DFT results

Mg2Cd3S3Se2 (space group Imm2), -0.5% uniaxial strain along [001] | PBEsol0 | calculated band gap: 2.9 eV